RuN3O3Br (P63mc), on the lattice of FeN3O3Br by PBEsol (remark: doubtful) → mean electron effective mass 9.14 m_e
tetragonal Ba2Ag2ZnO2S2 (I4/mmm) by LDA+U → mean electron effective mass 0.18 m_e
C3H20N4Se10 (Fmm2) by r2SCAN+rVV10 → mean electron effective mass 0.99 m_e
monoclinic BaMg2Si2O7 (C2/c), -1% strain applied along the [100] axis by HSE06 → mean electron effective mass 0.42 m_e
La2YIn3S6 (C2/m), +2.25% biaxial strain in the (010) plane by r2SCAN (remark: doubtful) → mean electron effective mass 1.84 m_e
orthorhombic Mg5HgSTe5 (Pmm2) by PBEsol → mean electron effective mass 0.15 m_e
tetragonal Cs2NaInClF5 (I4mm) by PBEsol → mean electron effective mass 0.52 m_e
monoclinic ordered In0.1Ga0.1Al0.8As0.4P0.6 (Pm) by TASK (remark: doubtful) → mean electron effective mass 0.33 m_e
triclinic NaSbTe2 (P1), P1 configuration, 58% heteroatomic pairs by PBEsol (remark: doubtful) → mean electron effective mass 0.20 m_e
monoclinic C8H18N2O4 (C2/m), external pressure of 4 GPa by r2SCAN+D3(BJ) → mean electron effective mass 1.72 m_e
Pb3CdS2Se2 (R3m), -0.75% biaxial strain in the (11-20) plane by r2SCAN+rVV10 (remark: doubtful) → mean electron effective mass 0.18 m_e
monoclinic C16H6Cl2N4 (P2_1/c), external pressure of 6 GPa by HSE06+D3(BJ) → mean electron effective mass 1.51 m_e